DFT results

Al3Sn in Pm-3m; DFT-PBEsol; density of states within about 0.2 eV of the Fermi level: 0.420 states/eV per atom; Drude plasma energy (mean over directions): 11.38 eV; resistivity times mean free path, ρλ (mean over directions): 5.695 10⁻¹⁶ Ω m²
full-Heusler HfCo2Ga; BEEF-vdW; density of states within about 0.2 eV of the Fermi level: 0.373 states/eV per atom; mean Fermi velocity: 3.869 10⁵ m/s; spin polarisation near the Fermi level: 85.41 %; largest spin moment on one atom: 0.616 μB
W3Mo in Cmcm; BLYP; density of states within about 0.2 eV of the Fermi level: 0.479 states/eV per atom
Ni2Si3 in P63/mmc; r2SCAN+rVV10; density of states within about 0.2 eV of the Fermi level: 0.264 states/eV per atom
TaPt8 in I4/mmm, +1.6% uniaxial strain along [100]; HSE12; density of states within about 0.2 eV of the Fermi level: 0.547 states/eV per atom; energy relative to the unstrained cell: 2.370 meV/atom; uniaxial stress, positive in tension: 3.004 GPa
Cd3ZnIn2 in P4/mmm; r2SCAN+SOC; density of states within about 0.2 eV of the Fermi level: 0.350 states/eV per atom
Mg2Pd2Al in Immm; vdW-DF-C09; density of states within about 0.2 eV of the Fermi level: 0.375 states/eV per atom
Mg3Y2Zr in P4/mmm; mBEEF; density of states within about 0.2 eV of the Fermi level: 0.886 states/eV per atom
1T-vanadium diselenide, +2% uniaxial strain along [0001], other dimensions held; DFT (LDA); density of states within about 0.2 eV of the Fermi level: 0.739 states/eV per atom; mean Fermi velocity: 3.290 10⁵ m/s; largest spin moment on one atom: 0.000 μB
BaMg2Zn2 in Cmmm; hybrid DFT (HSE06) (remark: doubtful); density of states within about 0.2 eV of the Fermi level: 0.463 states/eV per atom
CaPd2Sn in R-3m, +1.5% uniaxial strain along [1-100]; hybrid DFT (HSE06); density of states within about 0.2 eV of the Fermi level: 0.423 states/eV per atom; mean Fermi velocity: 8.144 10⁵ m/s; energy relative to the unstrained cell: 1.484 meV/atom; uniaxial stress, positive in tension: 1.544 GPa
PdAuSn in I4mm, on the lattice of AgAuSn; DFT (r2SCAN); density of states within about 0.2 eV of the Fermi level: 0.383 states/eV per atom; Drude plasma energy (mean over directions): 7.106 eV; Drude plasma energy (in the basal plane): 7.330 eV; Drude plasma energy (along c): 6.635 eV; resistivity times mean free path, ρλ (mean over directions): 9.930 10⁻¹⁶ Ω m²; resistivity times mean free path, ρλ (in the basal plane): 9.130 10⁻¹⁶ Ω m²
CaAgZnSi2 in I-4m2; rev-vdW-DF2; density of states within about 0.2 eV of the Fermi level: 0.205 states/eV per atom
RhPtNiAl3 in P3m1; hybrid DFT (HSE06); density of states within about 0.2 eV of the Fermi level: 0.387 states/eV per atom
LaYMn2Rh2P4 in C222; SCAN; density of states within about 0.2 eV of the Fermi level: 0.405 states/eV per atom
Ge3Si2C in P3m1, +1% biaxial strain in the (10-10) plane, other dimensions held; hybrid DFT (HSE06); density of states within about 0.2 eV of the Fermi level: 0.042 states/eV per atom; energy relative to the unstrained cell: 2.783 meV/atom; mean in-plane stress, positive in tension: 2.415 GPa